Calculated properties

LDA run on IrRh2Al3 (Cmmm), C_i^0, 24-atom host supercell, chemical potentials taken from the elemental phases finished: formation energy E_f = 4.67 eV
LDA run on GeSb2S4 (R3m), O_i^0, 28-atom host supercell, chemical potentials taken from the elemental phases (remark: doubtful: it includes the strain energy of another functional's geometry) finished: formation energy E_f = -1.79 eV
WC run on RuAl2 (I4/mmm), Vac_Ru^0, 27-site supercell, μ_Al at the Al-rich limit (remark: doubtful: it includes the strain energy of another functional's geometry) finished: formation energy E_f = 0.92 eV
PBE run on infinite-layer CaCuO2, Vac_Ca^0, 32-atom host supercell, chemical potentials taken from the elemental phases finished: formation energy E_f = 6.72 eV
r²SCAN run on Ge5SiN8 (Pm), neutral Ge vacancy (site 4 of 5), 28-atom cell, from the pure elements (remark: doubtful: it includes the strain energy of another functional's geometry) finished: formation energy E_f = 9.30 eV
PET-OMAD-S (machine-learned potential) run on TiNiSi4 (R-3m), neutral Si-on-Ti antisite, 24-atom cell, from the pure elements finished: formation energy E_f = 3.18 eV
PET-OMat-S+D3(BJ) (machine-learned potential) run on Cd5S3Se2 (Cm), Vac_Se^0 (site 2 of 2), 30-atom host supercell, chemical potentials taken from the elemental phases finished: formation energy E_f = 2.57 eV
PBE+D3(BJ) run on InGaAl2Se6 (P1), neutral Se vacancy (site 2 of 6), 30-atom cell, from the pure elements (remark: doubtful: it includes the strain energy of another functional's geometry) finished: formation energy E_f = 1.49 eV
PBEsol run on Zr3Sn (Fm-3m), Sn_Zr^0 (next to 8 Zr), 32-site supercell, μ_Zr at the Zr-rich limit finished: formation energy E_f = -0.82 eV
PBEsol run on TiVO4 (P-42_1m), Va_V^0, 24-atom host supercell, chemical potentials taken from the elemental phases finished: formation energy E_f = 6.95 eV
PBE run on Sc5N4P (R-3m), Vac_Sc^0 (site 3 of 3), 30-atom host supercell, chemical potentials taken from the elemental phases finished: formation energy E_f = 6.19 eV
PET-OMat-S (machine-learned potential) run on ReRuB4 (P-6m2), neutral B vacancy (site 1 of 2), 24-atom cell, from the pure elements finished: formation energy E_f = 1.94 eV
LDA run on FeSbAs (Pmn2_1), Vac_Fe^0, 24-atom host supercell, chemical potentials taken from the elemental phases finished: formation energy E_f = 1.52 eV
PBE run on RbKBrI (P4/mmm), neutral Rb-on-K antisite, 32-atom cell, from the pure elements finished: formation energy E_f = -0.02 eV
SevenNet-0 (machine-learned potential) run on BaZnBO3F (P-6), neutral F vacancy, 28-atom cell, from the pure elements finished: formation energy E_f = 4.53 eV
WC run on stishovite (SiO2) (P42/mnm), neutral Si vacancy, 24-atom cell, O-rich (remark: doubtful: it includes the strain energy of another functional's geometry) finished: formation energy E_f = 5.89 eV
MACE-MPA-0+D3(BJ) (machine-learned potential) run on Hf2ZrTiS8, neutral S vacancy (next to 1 Hf and 2 Ti) in a sheet, 36-atom cell, from the pure elements finished: formation energy E_f = 2.01 eV
PBEsol run on Ta2WNb3C3N3 (P31m), Vac_Ta^0, 36-atom host supercell, chemical potentials taken from the elemental phases finished: formation energy E_f = 3.96 eV
r²SCAN+rVV10 run on Lu3GaO6 (R-3), Vac_Ga^0 (site 2 of 2), 40-atom host supercell, chemical potentials taken from the elemental phases finished: formation energy E_f = 10.03 eV
PBE run on germanium nitride (Ge3N4) (I-43d), H_i^0, 28-site supercell, μ_Ge at the Ge-rich limit finished: formation energy E_f = 1.36 eV
PBEsol run on MgCuSn (F-43m), neutral Cu vacancy, 24-atom cell, from the pure elements (remark: doubtful) finished: formation energy E_f = 0.66 eV
PBEsol run on B2 AuZn, Zn_Au^0, 32-site supercell, μ_Zn at the Zn-rich limit finished: formation energy E_f = 0.04 eV
PET-OMat-S (machine-learned potential) run on Hf3Zr2N5 (R-3m), H_i^0, 30-atom host supercell, chemical potentials taken from the elemental phases finished: formation energy E_f = 1.25 eV
PET-MAD-S 1.6 (machine-learned potential) run on BiSb3Te6 (Cm), neutral Te vacancy (site 2 of 6), 30-atom cell, from the pure elements (remark: doubtful: it includes the strain energy of another functional's geometry) finished: formation energy E_f = 1.23 eV
MACE-MPA-0 (machine-learned potential) run on YGaSc4N6 (P2/m), Vac_Sc^0 (site 2 of 2), 24-atom host supercell, chemical potentials taken from the elemental phases finished: formation energy E_f = 8.23 eV
PBE+D3(BJ) run on WMoS3Se (P3m1), Vac_Se^0, 24-atom host supercell, chemical potentials taken from the elemental phases finished: formation energy E_f = 2.76 eV
r²SCAN run on Zr2TaNb5N5 (Pmm2), Vac_N^0 (site 4 of 5), 26-atom host supercell, chemical potentials taken from the elemental phases finished: formation energy E_f = 3.01 eV
PBEsol run on BaSi6N8O (Imm2), Vac_Si^0 (next to 4 N), 32-atom host supercell, chemical potentials taken from the elemental phases finished: formation energy E_f = 11.76 eV
MACE-MPA-0+D3(BJ) (machine-learned potential) run on Bi3SbTe6, Sb_Bi^0 (site 1 of 3) in a sheet, 20-atom host supercell, chemical potentials taken from the elemental phases finished: formation energy E_f = 0.29 eV
LDA run on Si5GeN8 (Pm), Vac_N^0 (site 5 of 8), 28-atom host supercell, chemical potentials taken from the elemental phases (remark: doubtful: it includes the strain energy of another functional's geometry) finished: formation energy E_f = 6.09 eV
r²SCAN run on Ti4C3N (R-3m), Vac_Ti^0 (next to 6 C), 32-atom host supercell, chemical potentials taken from the elemental phases (remark: doubtful: it includes the strain energy of another functional's geometry) finished: formation energy E_f = 8.72 eV
PBE run on Ga2Al2P3Sb (R3m), neutral Al interstitial, 32-atom cell, from the pure elements (remark: doubtful) finished: formation energy E_f = 1.87 eV